DFT results

Compound	Space group	Case	Method	Remark	Result
Li16Ta2ON8	R-3	n-type carriers	r²SCAN + SOC	-	Seebeck coefficient at 300 K and a carrier concentration of 1e+18 cm⁻³ -567 uV/K; Seebeck coefficient at 300 K and a carrier concentration of 1e+19 cm⁻³ -369 uV/K; Seebeck coefficient at 300 K and a carrier concentration of 1e+20 cm⁻³ -182 uV/K; Seebeck coefficient at 300 K and a carrier concentration of 1e+21 cm⁻³ -52 uV/K
Mg(NO3)2	Pa-3	n-type carriers	r²SCAN + SOC	The electrons are so heavy that they may hop rather than move in bands, which the calculation assumes	Seebeck coefficient at 300 K and a carrier concentration of 1e+18 cm⁻³ -853 uV/K; Seebeck coefficient at 300 K and a carrier concentration of 1e+19 cm⁻³ -654 uV/K; Seebeck coefficient at 300 K and a carrier concentration of 1e+20 cm⁻³ -456 uV/K; Seebeck coefficient at 300 K and a carrier concentration of 1e+21 cm⁻³ -254 uV/K
Al2WO6	P42/mnm	holes	r²SCAN + SOC	-	Seebeck coefficient at 300 K and a carrier concentration of 1e+18 cm⁻³ 561 uV/K; Seebeck coefficient at 300 K and a carrier concentration of 1e+19 cm⁻³ 364 uV/K; Seebeck coefficient at 300 K and a carrier concentration of 1e+20 cm⁻³ 177 uV/K; Seebeck coefficient at 300 K and a carrier concentration of 1e+21 cm⁻³ 48 uV/K
CoIn3	P42/mnm	electrons	r²SCAN + SOC	The undoped crystal's own electrons and holes change the coefficient by 10 μV/K or more up to 10²¹ per cm³ at 300 K, up to 10²¹ at 600 K and up to 10²¹ at 900 K, and the second set's often at heavier doping and lower temperature too. Those values hang on the overlap, and on giving electrons and holes the same relaxation time	Seebeck coefficient at 300 K and a carrier concentration of 1e+18 cm⁻³ -6 uV/K; Seebeck coefficient at 300 K and a carrier concentration of 1e+19 cm⁻³ -6 uV/K; Seebeck coefficient at 300 K and a carrier concentration of 1e+20 cm⁻³ -5 uV/K; Seebeck coefficient at 300 K and a carrier concentration of 1e+21 cm⁻³ -11 uV/K
Pt2NiGe	Fmmm	n-type carriers	r²SCAN + SOC	The undoped crystal's own electrons and holes change the coefficient by 10 μV/K or more up to 10²¹ per cm³ at 300 K, up to 10²¹ at 600 K and up to 10²¹ at 900 K, and the second set's often at heavier doping and lower temperature too. Those values, of which some even have their sign reversed, hang on the overlap, and on giving electrons and holes the same relaxation time. HSE06 gives these bands no gap	Seebeck coefficient at 300 K and a carrier concentration of 1e+18 cm⁻³ 24 uV/K; Seebeck coefficient at 300 K and a carrier concentration of 1e+19 cm⁻³ 23 uV/K; Seebeck coefficient at 300 K and a carrier concentration of 1e+20 cm⁻³ 18 uV/K; Seebeck coefficient at 300 K and a carrier concentration of 1e+21 cm⁻³ -21 uV/K
Ba3Zr2TiO9	P-3m1	n-type carriers	HSE06 + SOC	-	Seebeck coefficient at 300 K and a carrier concentration of 1e+18 cm⁻³ -581 uV/K; Seebeck coefficient at 300 K and a carrier concentration of 1e+19 cm⁻³ -385 uV/K; Seebeck coefficient at 300 K and a carrier concentration of 1e+20 cm⁻³ -201 uV/K; Seebeck coefficient at 300 K and a carrier concentration of 1e+21 cm⁻³ -74 uV/K
ScSbTe3	Pnma	hole carriers	HSE06 + SOC	-	Seebeck coefficient at 300 K and a carrier concentration of 1e+18 cm⁻³ 494 uV/K; Seebeck coefficient at 300 K and a carrier concentration of 1e+19 cm⁻³ 300 uV/K; Seebeck coefficient at 300 K and a carrier concentration of 1e+20 cm⁻³ 140 uV/K; Seebeck coefficient at 300 K and a carrier concentration of 1e+21 cm⁻³ 25 uV/K
Mg2(BO3)F	Pnma	n-type carriers	HSE06 + SOC	-	Seebeck coefficient at 300 K and a carrier concentration of 1e+18 cm⁻³ -397 uV/K; Seebeck coefficient at 300 K and a carrier concentration of 1e+19 cm⁻³ -207 uV/K; Seebeck coefficient at 300 K and a carrier concentration of 1e+20 cm⁻³ -65 uV/K